Computed values

MgNiO2 in R-3m by PBE => lowest optical phonon frequency at Γ (imaginary shown as negative) 220.7 cm-1
Al3GaN4 in Cm, #8, Cm atomic arrangement with 46% mixed pairs by SevenNet-0 (machine-learned potential) => relative energy vs. Pm ordering -0.207 meV atom⁻¹